First-principles data

When rhombohedral O6SnTiZn2 [R3] (+1.5% uniaxial strain along [0001], other dimensions held) is calculated with PBEsol, the mean nearest-neighbour (NN) spacing is 1.959 angstrom, the shortest Zn–neighbor distance in the first coordination shell is 1.971 angstrom and the distance from zinc to the furthest atom in its first coordination sphere is 2.239 angstrom.